DFT results

Hf2MnRh (Fm-3m), (110) surface, 4.5 Å film by DFT (PBEsol) → mean distance to the nearest neighbour 2.599 Å, distance between the film's outermost nuclei 2.281 Å, shortest distance between two atoms 2.594 Å
TiGeO4 (C2/m), (1 0 0) facet, 4.7 Å slab by HSE06 hybrid DFT → mean distance to the nearest neighbour 1.842 Å, distance between the film's outermost nuclei 3.291 Å, shortest distance between two atoms 1.800 Å
MnCoGe (P6_3/mmc), (10-10) facet, 13.9 Å slab by DFT (PBEsol) → mean distance to the nearest neighbour 2.376 Å, distance between the film's outermost nuclei 12.83 Å, shortest distance between two atoms 2.271 Å
Re3Ru (Imm2), (1 0 0) facet, 5.5 Å slab by r2SCAN meta-GGA → mean distance to the nearest neighbour 2.527 Å, distance between the film's outermost nuclei 3.915 Å, shortest distance between two atoms 2.502 Å
LaSbP2 (Cm), (0 1 0) facet, 4.0 Å slab by r2SCAN meta-GGA → mean distance to the nearest neighbour 2.615 Å, distance between the film's outermost nuclei 4.586 Å
Pt2Au (P-3m1), (0001) facet, 7.0 Å slab by r2SCAN meta-GGA → mean distance to the nearest neighbour 2.803 Å, distance between the film's outermost nuclei 4.779 Å, shortest distance between two atoms 2.803 Å
Cu2Zn3 (Fdd2), (1 0 0) facet, 4.3 Å slab by r2SCAN meta-GGA → mean distance to the nearest neighbour 2.458 Å, distance between the film's outermost nuclei 2.591 Å, shortest distance between two atoms 2.454 Å
MgCdZn2Te4 (P3m1), (11-20) surface, 4.4 Å film by HSE06 hybrid DFT → mean distance to the nearest neighbour 2.644 Å, distance between the film's outermost nuclei 2.924 Å, shortest distance between two atoms 2.581 Å
W3Mo2S5Se5 (Cm), two-dimensional (2D) nanosheet, number of layers: 1 by r²SCAN+D3(BJ) → mean distance to the nearest neighbour 2.440 Å, height between the outermost atoms 3.438 Å, lattice constant a 3.237 Å, lattice constant b 27.98 Å
Ba2Pd6CuP (R-3m), (11-20) facet, 10.2 Å slab by r2SCAN meta-GGA → mean distance to the nearest neighbour 2.486 Å, distance between the film's outermost nuclei 9.212 Å, shortest distance between two atoms 2.260 Å
PtAg3 (I4/mmm), (1 0 0) facet, 6.1 Å slab by r2SCAN meta-GGA → mean distance to the nearest neighbour 2.808 Å, distance between the film's outermost nuclei 4.116 Å, shortest distance between two atoms 2.792 Å
CaPS3 (R-3), sheet, 3 layers by HSE06+D3 → mean distance to the nearest neighbour 2.185 Å, height between the outermost atoms 16.64 Å, mean spacing of the layers 6.657 Å
Au6Ag2In (C2/m), (0 1 0) facet, 4.2 Å slab by r2SCAN meta-GGA → mean distance to the nearest neighbour 2.837 Å, distance between the film's outermost nuclei 2.588 Å, shortest distance between two atoms 2.806 Å
PdRhSe3 (R-3), (10-10) facet, 7.3 Å slab by r2SCAN meta-GGA → mean distance to the nearest neighbour 2.411 Å, distance between the film's outermost nuclei 6.172 Å, shortest distance between two atoms 2.318 Å
InAlSb2 (Cm), (010) surface, 8.4 Å film by DFT (PBEsol) → mean distance to the nearest neighbour 2.784 Å, distance between the film's outermost nuclei 6.286 Å, shortest distance between two atoms 2.688 Å
ScZrGa4 (Imm2), (0 1 0) facet, 9.8 Å slab by r2SCAN meta-GGA → mean distance to the nearest neighbour 2.598 Å, distance between the film's outermost nuclei 9.251 Å, shortest distance between two atoms 2.465 Å
Ca3Ni2Sn4 (C2/m), (0 1 0) facet, 9.1 Å slab by r2SCAN meta-GGA → mean distance to the nearest neighbour 2.690 Å, distance between the film's outermost nuclei 7.391 Å, shortest distance between two atoms 2.426 Å
LaBi3 (I4/mmm), (100) surface, 4.7 Å film by r2SCAN meta-GGA → mean distance to the nearest neighbour 3.237 Å, distance between the film's outermost nuclei 2.979 Å, shortest distance between two atoms 3.203 Å
Y2PdGe (P2_1/m), (0 0 1) facet, 14.5 Å slab by r2SCAN meta-GGA → mean distance to the nearest neighbour 2.841 Å, distance between the film's outermost nuclei 13.07 Å, shortest distance between two atoms 2.746 Å
ScZr2Zn6, (10-10) film, about 13 Å thick ({11-20} on the underlying hexagonal axes), with Mg for the outermost Zn by DFT (PBEsol) → mean distance to the nearest neighbour 2.669 Å, height between the outermost atoms 12.34 Å, distance from a replaced site to the nearest atom of the rest of the film 2.985 Å
TiSi, slab cut parallel to the (010) plane, about 8 Å thick, with tantalum in place of the outermost titanium by DFT (PBEsol) → mean distance to the nearest neighbour 2.625 Å, height between the outermost atoms 6.353 Å, distance from a replaced site to the nearest atom of the rest of the film 2.625 Å
FePd3 (I4/mmm), (1 0 0) facet, 5.8 Å slab by r2SCAN meta-GGA → mean distance to the nearest neighbour 2.645 Å, distance between the film's outermost nuclei 3.987 Å, shortest distance between two atoms 2.611 Å
V3Mo2Rh (P4/mmm), (1 1 0) facet, 8.6 Å slab by r2SCAN meta-GGA → mean distance to the nearest neighbour 2.527 Å, distance between the film's outermost nuclei 6.435 Å, shortest distance between two atoms 2.461 Å
FrSnTe3 (P-1), (0 0 1) facet, 7.1 Å slab by HSE06 hybrid DFT → mean distance to the nearest neighbour 2.986 Å, distance between the film's outermost nuclei 4.813 Å, shortest distance between two atoms 2.675 Å